Simulation summary

When the neutral complex [ScCl$_2$(OH)(H$_2$O)$_3$] in water (distorted octahedral structure, 2S + 1 = 1) is calculated with ωB97M-V/SMD//B3LYP-D4 with no outer waters, the IAO charge on Sc is 1.15 e, the average IAO charge per Cl ligand is -0.57 e, the mean q$_{IAO}$ per H₂O ligand is 0.16 e, the net IAO charge on coordinated hydroxide is -0.50 e and the IAO charge on the most positive H is 0.437 e.